Relaxed structures from a DFT study of RuCp2 adsorbed on Al-terminated RuAl(100) precovered with 2.5 (Cp) per nm²

They can include metastable forms and reference structures, such as a clean host or a free molecule. Learned potentials proposed many of the starting structures, and made any amorphous part.

A slab (Al72C30H30Ru55), relaxed in rev-vdW-DF2 with the first 72 atoms held:
187
Lattice="12.6974 0 0 0 12.6974 0 0 0 30" pbc="T T F"
Al 0 0 6
Al 4.233 0 6
Al 8.465 0 6
Al 2.116 2.116 6
Al 6.349 2.116 6
Al 10.581 2.116 6
Al 0 4.233 6
Al 4.233 4.233 6
Al 8.465 4.233 6
Al 2.116 6.349 6
Al 6.349 6.349 6
Al 10.581 6.349 6
Al 0 8.465 6
Al 4.233 8.465 6
Al 8.465 8.465 6
Al 2.116 10.581 6
Al 6.349 10.581 6
Al 10.581 10.581 6
Ru 2.116 0 7.496
Ru 6.349 0 7.496
Ru 10.581 0 7.496
Ru 0 2.116 7.496
Ru 4.233 2.116 7.496
Ru 8.465 2.116 7.496
Ru 2.116 4.233 7.496
Ru 6.349 4.233 7.496
Ru 10.581 4.233 7.496
Ru 0 6.349 7.496
Ru 4.233 6.349 7.496
Ru 8.465 6.349 7.496
Ru 2.116 8.465 7.496
Ru 6.349 8.465 7.496
Ru 10.581 8.465 7.496
Ru 0 10.581 7.496
Ru 4.233 10.581 7.496
Ru 8.465 10.581 7.496
Al 0 0 8.993
Al 4.233 0 8.993
Al 8.465 0 8.993
Al 2.116 2.116 8.993
Al 6.349 2.116 8.993
Al 10.581 2.116 8.993
Al 0 4.233 8.993
Al 4.233 4.233 8.993
Al 8.465 4.233 8.993
Al 2.116 6.349 8.993
Al 6.349 6.349 8.993
Al 10.581 6.349 8.993
Al 0 8.465 8.993
Al 4.233 8.465 8.993
Al 8.465 8.465 8.993
Al 2.116 10.581 8.993
Al 6.349 10.581 8.993
Al 10.581 10.581 8.993
Ru 2.116 0 10.489
Ru 6.349 0 10.489
Ru 10.581 0 10.489
Ru 0 2.116 10.489
Ru 4.233 2.116 10.489
Ru 8.465 2.116 10.489
Ru 2.116 4.233 10.489
Ru 6.349 4.233 10.489
Ru 10.581 4.233 10.489
Ru 0 6.349 10.489
Ru 4.233 6.349 10.489
Ru 8.465 6.349 10.489
Ru 2.116 8.465 10.489
Ru 6.349 8.465 10.489
Ru 10.581 8.465 10.489
Ru 0 10.581 10.489
Ru 4.233 10.581 10.489
Ru 8.465 10.581 10.489
Al 4.254 0.004 11.971
Al 12.688 0.01 11.963
Al 2.105 2.128 11.966
Al 6.337 2.113 11.973
Al 10.597 2.115 11.967
Al 0.001 4.214 11.963
Al 4.231 4.232 11.97
Al 8.461 4.249 11.964
Al 6.359 6.332 11.982
Al 10.564 6.344 11.97
Al 2.129 6.354 11.967
Al 0.013 8.475 11.966
Al 4.212 8.459 11.971
Al 8.49 8.464 11.971
Al 2.111 10.563 11.959
Al 6.354 10.613 11.972
Al 10.577 10.576 11.967
Al 8.452 12.682 11.974
Ru 6.352 8.478 13.406
Ru 2.125 12.69 13.443
Ru 10.585 0.01 13.509
Ru 4.233 2.103 13.54
Ru 8.474 2.103 13.462
Ru 2.098 4.217 13.535
Ru 10.586 4.221 13.512
Ru 6.349 4.265 13.546
Ru 12.691 6.341 13.451
Ru 4.243 6.375 13.527
Ru 10.579 8.442 13.53
Ru 0.014 10.569 13.533
Ru 4.24 10.567 13.488
Ru 8.441 10.589 13.543
Ru 12.661 2.143 13.602
Ru 8.482 6.36 13.566
Ru 2.155 8.492 13.578
Ru 6.323 12.673 13.59
Al 10.573 10.574 14.741
Al 2.107 2.062 14.797
Al 6.383 2.124 14.775
Al 4.219 4.248 14.762
Al 8.474 4.207 14.771
Al 2.095 6.352 14.768
Al 0.012 8.412 14.787
Al 0.039 12.694 14.771
Al 8.464 0.035 14.858
Al 10.505 2.108 14.928
Al 12.676 4.305 14.878
Al 10.637 6.325 14.905
Al 8.433 8.479 14.866
Al 2.15 10.64 14.852
Al 4.167 12.668 14.906
Al 6.352 6.432 14.969
Al 4.3 8.47 15.012
Al 6.313 10.531 14.959
C 6.248 7.29 16.871
C 5.235 8.491 16.854
C 6.144 9.766 16.915
C 9.34 0.548 17.226
C 10.072 1.797 17.175
C 12.068 4.991 17.234
C 11.153 6.11 17.167
C 7.558 7.904 17.193
C 2.93 11.302 17.246
H 9.798 12.258 17.249
C 3.64 12.556 17.159
H 5.137 4.192 17.336
C 7.48 9.277 17.259
H 3.396 10.319 17.307
C 2.667 0.894 17.362
H 11.136 1.862 17.417
H 11.77 3.95 17.356
H 10.089 6.032 17.406
C 11.932 7.286 17.405
C 1.564 11.585 17.432
H 4.702 12.665 17.398
C 1.403 0.302 17.498
C 7.988 0.84 17.477
H 2.896 1.954 17.485
C 9.119 2.827 17.471
C 0.664 5.499 17.456
C 0.583 6.916 17.542
H 8.451 7.338 17.472
H 11.526 8.293 17.509
H 8.319 9.926 17.53
H 7.194 0.103 17.601
C 7.85 2.254 17.608
H 9.36 3.882 17.602
H 1.566 4.902 17.59
H 5.982 6.491 17.582
H 5.781 10.578 17.565
H 0.773 10.847 17.562
H 0.47 0.831 17.694
H 1.418 7.593 17.726
H 6.935 2.795 17.843
H 4.585 8.445 17.751
H 3.771 6.354 18.245
C 4.571 4.247 18.269
C 3.861 5.398 18.756
H 8.098 5.412 18.951
H 4.856 2.195 19.171
C 4.44 3.197 19.242
C 7.57 5.438 19.901
C 3.289 5.056 20.025
H 6.748 7.531 19.955
Ru 5.469 4.894 20.139
C 3.644 3.7 20.324
C 6.855 6.561 20.434
H 2.679 5.71 20.644
H 7.911 3.369 20.715
C 7.47 4.356 20.835
H 3.356 3.144 21.213
C 6.311 6.171 21.701
C 6.69 4.81 21.949
H 5.72 6.8 22.362
H 6.436 4.226 22.831

A slab (Al72C30H30Ru55), relaxed in rev-vdW-DF2 with the first 72 atoms held:
187
Lattice="12.6974 0 0 0 12.6974 0 0 0 30" pbc="T T F"
Al 0 0 6
Al 4.233 0 6
Al 8.465 0 6
Al 2.116 2.116 6
Al 6.349 2.116 6
Al 10.581 2.116 6
Al 0 4.233 6
Al 4.233 4.233 6
Al 8.465 4.233 6
Al 2.116 6.349 6
Al 6.349 6.349 6
Al 10.581 6.349 6
Al 0 8.465 6
Al 4.233 8.465 6
Al 8.465 8.465 6
Al 2.116 10.581 6
Al 6.349 10.581 6
Al 10.581 10.581 6
Ru 2.116 0 7.496
Ru 6.349 0 7.496
Ru 10.581 0 7.496
Ru 0 2.116 7.496
Ru 4.233 2.116 7.496
Ru 8.465 2.116 7.496
Ru 2.116 4.233 7.496
Ru 6.349 4.233 7.496
Ru 10.581 4.233 7.496
Ru 0 6.349 7.496
Ru 4.233 6.349 7.496
Ru 8.465 6.349 7.496
Ru 2.116 8.465 7.496
Ru 6.349 8.465 7.496
Ru 10.581 8.465 7.496
Ru 0 10.581 7.496
Ru 4.233 10.581 7.496
Ru 8.465 10.581 7.496
Al 0 0 8.993
Al 4.233 0 8.993
Al 8.465 0 8.993
Al 2.116 2.116 8.993
Al 6.349 2.116 8.993
Al 10.581 2.116 8.993
Al 0 4.233 8.993
Al 4.233 4.233 8.993
Al 8.465 4.233 8.993
Al 2.116 6.349 8.993
Al 6.349 6.349 8.993
Al 10.581 6.349 8.993
Al 0 8.465 8.993
Al 4.233 8.465 8.993
Al 8.465 8.465 8.993
Al 2.116 10.581 8.993
Al 6.349 10.581 8.993
Al 10.581 10.581 8.993
Ru 2.116 0 10.489
Ru 6.349 0 10.489
Ru 10.581 0 10.489
Ru 0 2.116 10.489
Ru 4.233 2.116 10.489
Ru 8.465 2.116 10.489
Ru 2.116 4.233 10.489
Ru 6.349 4.233 10.489
Ru 10.581 4.233 10.489
Ru 0 6.349 10.489
Ru 4.233 6.349 10.489
Ru 8.465 6.349 10.489
Ru 2.116 8.465 10.489
Ru 6.349 8.465 10.489
Ru 10.581 8.465 10.489
Ru 0 10.581 10.489
Ru 4.233 10.581 10.489
Ru 8.465 10.581 10.489
Al 4.235 0.023 11.961
Al 8.467 -0.001 11.959
Al 2.137 2.119 11.969
Al 6.336 2.112 11.966
Al 10.572 2.123 11.959
Al 0.003 4.247 11.966
Al 4.222 4.225 11.977
Al 8.475 4.232 11.959
Al 2.118 6.348 11.971
Al 10.58 6.335 11.963
Al 6.349 6.364 11.965
Al 4.23 8.447 11.968
Al 0.009 8.477 11.978
Al 8.453 8.466 11.961
Al 2.093 10.578 11.969
Al 6.36 10.573 11.96
Al 10.594 10.586 11.969
Al 12.696 12.672 11.964
Ru 0.014 2.114 13.446
Ru 4.22 10.576 13.443
Ru 6.347 0.007 13.534
Ru 8.473 2.118 13.532
Ru 2.147 4.215 13.544
Ru 6.33 4.248 13.473
Ru 8.464 6.349 13.522
Ru 12.684 6.346 13.525
Ru 4.246 6.354 13.532
Ru 2.084 8.478 13.539
Ru 10.597 8.453 13.473
Ru 8.456 10.58 13.538
Ru 2.115 12.695 13.505
Ru 10.592 12.691 13.534
Ru 4.199 2.117 13.594
Ru 10.579 4.256 13.572
Ru 6.348 8.441 13.576
Ru 0.033 10.586 13.607
Al 2.114 6.347 14.745
Al 8.474 0.001 14.773
Al 0.02 0.055 14.829
Al 10.631 2.12 14.773
Al 6.338 2.155 14.769
Al 0.025 4.186 14.79
Al 8.424 4.236 14.774
Al 4.204 8.513 14.813
Al 8.505 8.46 14.777
Al 10.589 10.545 14.779
Al 6.294 10.578 14.777
Al 4.217 12.65 14.792
Al 2.048 2.097 14.923
Al 4.282 4.24 14.934
Al 6.358 6.3 14.879
Al 10.573 6.398 14.872
Al 12.643 8.458 14.934
Al 2.189 10.593 14.916
C 1.577 2.065 17.175
C 4.692 4.358 17.235
C 12.21 8.309 17.215
C 2.7 10.492 17.19
C 0.678 0.942 17.303
C 5.178 5.706 17.276
H 12.249 6.062 17.269
H 4.557 6.597 17.26
C 11.666 6.98 17.274
C 3.455 9.27 17.31
H 7.809 1.224 17.382
H 2.638 2.022 17.44
C 0.773 3.244 17.358
C 6.579 5.677 17.405
C 10.273 7.072 17.434
H 3.017 8.276 17.396
C 3.642 11.564 17.352
H 0.985 12.6 17.404
C 12.073 1.431 17.48
C 12.131 2.854 17.515
C 5.831 3.509 17.466
H 3.661 4.084 17.47
H 1.165 4.257 17.454
C 6.975 4.305 17.54
H 7.223 6.545 17.548
H 0.553 8.538 17.459
C 11.11 9.206 17.453
C 4.811 9.6 17.475
H 1.641 10.563 17.452
C 4.928 11.019 17.486
H 3.38 12.617 17.459
H 11.179 0.826 17.625
H 5.793 2.427 17.61
H 9.592 6.232 17.575
C 9.935 8.459 17.555
H 5.629 8.893 17.613
H 11.194 10.289 17.576
H 11.286 3.522 17.676
H 7.992 3.949 17.713
H 8.937 8.858 17.744
H 5.842 11.587 17.665
H 8.237 11.265 17.783
C 8.392 0.783 18.189
C 8.616 12.076 18.404
C 9.092 1.504 19.215
H 9.128 2.585 19.331
H 4.767 0.781 19.466
C 9.453 11.933 19.56
H 9.81 10.994 19.977
Ru 7.588 0.234 20.139
C 9.747 0.548 20.06
H 5.389 10.965 20.247
C 5.422 0.515 20.292
C 5.748 11.881 20.71
H 10.369 0.779 20.92
H 6.035 2.518 21.114
C 6.085 1.433 21.17
C 6.614 11.975 21.847
C 6.822 0.668 22.133
H 7.034 11.139 22.401
H 7.429 1.07 22.94

A slab (Al72C30H30Ru55), relaxed in rev-vdW-DF2 with the first 72 atoms held:
187
Lattice="12.6974 0 0 0 12.6974 0 0 0 30" pbc="T T F"
Al 0 0 6
Al 4.233 0 6
Al 8.465 0 6
Al 2.116 2.116 6
Al 6.349 2.116 6
Al 10.581 2.116 6
Al 0 4.233 6
Al 4.233 4.233 6
Al 8.465 4.233 6
Al 2.116 6.349 6
Al 6.349 6.349 6
Al 10.581 6.349 6
Al 0 8.465 6
Al 4.233 8.465 6
Al 8.465 8.465 6
Al 2.116 10.581 6
Al 6.349 10.581 6
Al 10.581 10.581 6
Ru 2.116 0 7.496
Ru 6.349 0 7.496
Ru 10.581 0 7.496
Ru 0 2.116 7.496
Ru 4.233 2.116 7.496
Ru 8.465 2.116 7.496
Ru 2.116 4.233 7.496
Ru 6.349 4.233 7.496
Ru 10.581 4.233 7.496
Ru 0 6.349 7.496
Ru 4.233 6.349 7.496
Ru 8.465 6.349 7.496
Ru 2.116 8.465 7.496
Ru 6.349 8.465 7.496
Ru 10.581 8.465 7.496
Ru 0 10.581 7.496
Ru 4.233 10.581 7.496
Ru 8.465 10.581 7.496
Al 0 0 8.993
Al 4.233 0 8.993
Al 8.465 0 8.993
Al 2.116 2.116 8.993
Al 6.349 2.116 8.993
Al 10.581 2.116 8.993
Al 0 4.233 8.993
Al 4.233 4.233 8.993
Al 8.465 4.233 8.993
Al 2.116 6.349 8.993
Al 6.349 6.349 8.993
Al 10.581 6.349 8.993
Al 0 8.465 8.993
Al 4.233 8.465 8.993
Al 8.465 8.465 8.993
Al 2.116 10.581 8.993
Al 6.349 10.581 8.993
Al 10.581 10.581 8.993
Ru 2.116 0 10.489
Ru 6.349 0 10.489
Ru 10.581 0 10.489
Ru 0 2.116 10.489
Ru 4.233 2.116 10.489
Ru 8.465 2.116 10.489
Ru 2.116 4.233 10.489
Ru 6.349 4.233 10.489
Ru 10.581 4.233 10.489
Ru 0 6.349 10.489
Ru 4.233 6.349 10.489
Ru 8.465 6.349 10.489
Ru 2.116 8.465 10.489
Ru 6.349 8.465 10.489
Ru 10.581 8.465 10.489
Ru 0 10.581 10.489
Ru 4.233 10.581 10.489
Ru 8.465 10.581 10.489
Al 4.251 0.01 11.965
Al 12.686 0.004 11.97
Al 2.111 2.128 11.969
Al 6.34 2.118 11.972
Al 10.597 2.115 11.964
Al 0.004 4.209 11.97
Al 4.231 4.229 11.975
Al 8.454 4.239 11.962
Al 6.354 6.333 11.976
Al 10.564 6.349 11.97
Al 2.147 6.354 11.976
Al 0.002 8.484 11.977
Al 4.213 8.457 11.96
Al 8.478 8.468 11.965
Al 2.108 10.563 11.961
Al 6.357 10.599 11.957
Al 10.584 10.578 11.969
Al 8.45 12.683 11.976
Ru 0.004 6.349 13.411
Ru 6.364 8.456 13.449
Ru 10.571 0.008 13.522
Ru 4.239 2.097 13.54
Ru 8.477 2.092 13.465
Ru 2.09 4.238 13.538
Ru 10.592 4.247 13.495
Ru 4.242 6.346 13.549
Ru 8.485 6.352 13.538
Ru 10.571 8.432 13.518
Ru 0.015 10.551 13.543
Ru 4.227 10.598 13.483
Ru 8.462 10.602 13.537
Ru 2.133 12.688 13.46
Ru 12.672 2.145 13.58
Ru 6.35 4.265 13.569
Ru 2.097 8.471 13.569
Ru 6.326 12.685 13.588
Al 4.258 8.483 14.742
Al 10.587 10.555 14.749
Al 2.107 2.083 14.785
Al 6.39 2.127 14.78
Al 4.208 4.223 14.78
Al 8.494 4.205 14.757
Al 8.441 8.477 14.847
Al 6.332 10.527 14.778
Al 0.034 12.692 14.751
Al 8.453 0.037 14.931
Al 10.53 2.142 14.863
Al 2.083 6.353 14.869
Al 6.369 6.431 14.931
Al 2.132 10.622 14.858
Al 4.172 12.682 14.939
Al 12.665 4.302 14.973
Al 10.631 6.338 14.993
Al 12.658 8.394 14.972
C 11.523 6.351 16.848
C 12.498 5.126 16.891
C 12.469 7.599 16.91
H 10.804 0.246 17.248
C 8.562 0.348 17.181
C 1.117 5.689 17.241
C 6.563 6.957 17.163
H 8.82 6.996 17.221
C 7.88 7.547 17.216
C 2.999 11.228 17.246
C 3.724 12.479 17.167
C 9.902 0.855 17.267
C 1.093 7.064 17.273
H 3.456 10.241 17.286
C 2.761 0.818 17.424
C 7.692 1.475 17.414
C 9.848 2.251 17.418
C 5.638 8.026 17.421
C 7.74 8.931 17.407
H 8.293 12.01 17.407
H 4.783 12.565 17.431
H 6.608 1.412 17.517
H 3.002 1.875 17.55
C 8.468 2.625 17.533
H 5.701 3.59 17.529
H 1.98 5.077 17.51
H 6.375 5.92 17.458
H 1.949 7.689 17.549
C 6.345 9.228 17.529
H 8.559 9.638 17.537
C 1.642 11.517 17.465
C 1.497 0.236 17.563
H 10.7 2.912 17.582
H 12.19 4.319 17.578
H 4.561 7.904 17.557
H 12.114 8.417 17.562
H 0.848 10.781 17.595
H 8.094 3.631 17.726
H 10.858 6.334 17.733
H 5.918 10.208 17.75
H 0.57 0.774 17.765
H 4.065 5.671 18.105
C 5.064 3.673 18.409
C 4.191 4.775 18.708
H 8.368 5.36 19.383
H 5.453 1.755 19.534
C 4.929 2.705 19.461
C 3.513 4.483 19.938
H 6.653 7.339 20.065
Ru 5.671 4.578 20.296
C 7.713 5.364 20.252
C 3.969 3.206 20.401
H 2.774 5.117 20.423
C 6.814 6.418 20.62
H 8.185 3.401 21.247
C 7.624 4.332 21.243
H 3.641 2.7 21.305
C 6.168 6.038 21.842
C 6.668 4.75 22.228
H 5.43 6.625 22.382
H 6.377 4.191 23.113

A slab (Al72C30H30Ru55), relaxed in rev-vdW-DF2 with the first 72 atoms held:
187
Lattice="12.6974 0 0 0 12.6974 0 0 0 30" pbc="T T F"
Al 0 0 6
Al 4.233 0 6
Al 8.465 0 6
Al 2.116 2.116 6
Al 6.349 2.116 6
Al 10.581 2.116 6
Al 0 4.233 6
Al 4.233 4.233 6
Al 8.465 4.233 6
Al 2.116 6.349 6
Al 6.349 6.349 6
Al 10.581 6.349 6
Al 0 8.465 6
Al 4.233 8.465 6
Al 8.465 8.465 6
Al 2.116 10.581 6
Al 6.349 10.581 6
Al 10.581 10.581 6
Ru 2.116 0 7.496
Ru 6.349 0 7.496
Ru 10.581 0 7.496
Ru 0 2.116 7.496
Ru 4.233 2.116 7.496
Ru 8.465 2.116 7.496
Ru 2.116 4.233 7.496
Ru 6.349 4.233 7.496
Ru 10.581 4.233 7.496
Ru 0 6.349 7.496
Ru 4.233 6.349 7.496
Ru 8.465 6.349 7.496
Ru 2.116 8.465 7.496
Ru 6.349 8.465 7.496
Ru 10.581 8.465 7.496
Ru 0 10.581 7.496
Ru 4.233 10.581 7.496
Ru 8.465 10.581 7.496
Al 0 0 8.993
Al 4.233 0 8.993
Al 8.465 0 8.993
Al 2.116 2.116 8.993
Al 6.349 2.116 8.993
Al 10.581 2.116 8.993
Al 0 4.233 8.993
Al 4.233 4.233 8.993
Al 8.465 4.233 8.993
Al 2.116 6.349 8.993
Al 6.349 6.349 8.993
Al 10.581 6.349 8.993
Al 0 8.465 8.993
Al 4.233 8.465 8.993
Al 8.465 8.465 8.993
Al 2.116 10.581 8.993
Al 6.349 10.581 8.993
Al 10.581 10.581 8.993
Ru 2.116 0 10.489
Ru 6.349 0 10.489
Ru 10.581 0 10.489
Ru 0 2.116 10.489
Ru 4.233 2.116 10.489
Ru 8.465 2.116 10.489
Ru 2.116 4.233 10.489
Ru 6.349 4.233 10.489
Ru 10.581 4.233 10.489
Ru 0 6.349 10.489
Ru 4.233 6.349 10.489
Ru 8.465 6.349 10.489
Ru 2.116 8.465 10.489
Ru 6.349 8.465 10.489
Ru 10.581 8.465 10.489
Ru 0 10.581 10.489
Ru 4.233 10.581 10.489
Ru 8.465 10.581 10.489
Al 4.253 0.008 11.964
Al 12.688 0.012 11.966
Al 2.107 2.126 11.966
Al 6.345 2.117 11.971
Al 10.599 2.114 11.965
Al 0.005 4.215 11.965
Al 4.234 4.233 11.973
Al 8.461 4.238 11.964
Al 6.348 6.333 11.975
Al 10.566 6.347 11.96
Al 2.136 6.352 11.97
Al 0.002 8.473 11.961
Al 4.22 8.457 11.958
Al 8.481 8.467 11.965
Al 2.112 10.566 11.956
Al 6.357 10.598 11.959
Al 10.581 10.579 11.965
Al 8.45 12.683 11.978
Ru 10.574 0.011 13.519
Ru 4.236 2.099 13.53
Ru 8.482 2.091 13.479
Ru 2.1 4.221 13.536
Ru 10.597 4.219 13.512
Ru 0 6.336 13.454
Ru 8.473 6.351 13.548
Ru 6.367 8.452 13.454
Ru 10.563 8.451 13.541
Ru 0.013 10.573 13.531
Ru 4.228 10.598 13.493
Ru 8.465 10.598 13.545
Ru 2.134 12.691 13.459
Ru 12.673 2.151 13.598
Ru 6.35 4.266 13.566
Ru 4.236 6.348 13.565
Ru 2.124 8.485 13.57
Ru 6.33 12.686 13.586
Al 0.037 0.008 14.751
Al 2.115 2.071 14.795
Al 6.381 2.127 14.767
Al 4.215 4.215 14.78
Al 8.486 4.203 14.755
Al 2.074 6.347 14.799
Al 10.63 6.325 14.811
Al 12.686 8.418 14.774
Al 4.278 8.489 14.758
Al 6.333 10.532 14.773
Al 2.135 10.641 14.849
Al 10.589 10.579 14.756
Al 8.454 0.029 14.927
Al 10.533 2.119 14.893
Al 12.694 4.305 14.936
Al 6.36 6.424 14.935
Al 8.424 8.479 14.855
Al 4.177 12.69 14.935
H 10.816 0.052 17.228
C 8.586 0.286 17.208
C 12.66 4.779 17.176
C 6.544 6.938 17.179
H 8.791 6.961 17.249
C 7.859 7.523 17.244
C 3.74 12.555 17.169
C 9.95 0.709 17.27
C 11.43 5.516 17.34
C 1.027 5.733 17.346
H 3.45 10.323 17.319
C 3.003 11.316 17.276
C 2.787 0.911 17.407
C 9.982 2.109 17.416
H 0.078 3.721 17.431
H 10.438 5.07 17.412
H 2.08 5.466 17.428
C 5.621 8.011 17.43
C 7.728 8.908 17.434
H 8.255 11.959 17.397
H 4.801 12.64 17.424
C 7.785 1.457 17.458
H 3.043 1.966 17.524
H 6.353 5.9 17.466
C 11.746 6.871 17.526
C 0.468 7.004 17.531
C 6.333 9.209 17.546
C 1.65 11.621 17.49
C 1.519 0.343 17.564
H 6.7 1.456 17.557
C 8.626 2.56 17.568
H 10.873 2.702 17.616
H 5.839 3.548 17.561
H 4.542 7.894 17.558
H 8.548 9.613 17.568
H 0.847 10.898 17.63
H 11.033 7.679 17.689
H 1.023 7.928 17.694
H 0.595 0.889 17.759
H 8.307 3.586 17.763
H 5.909 10.192 17.756
H 4.115 5.573 18.042
C 5.166 3.617 18.416
C 4.242 4.689 18.662
C 5.028 2.663 19.48
H 8.363 5.43 19.454
H 5.583 1.734 19.588
C 3.53 4.396 19.873
H 6.568 7.365 20.057
Ru 5.672 4.575 20.305
H 2.753 5.01 20.32
C 7.687 5.427 20.306
C 4.016 3.144 20.375
C 6.744 6.457 20.631
H 3.673 2.641 21.275
H 8.194 3.497 21.346
C 7.603 4.409 21.312
C 6.077 6.077 21.841
C 6.607 4.811 22.262
H 5.308 6.649 22.354
H 6.31 4.257 23.149
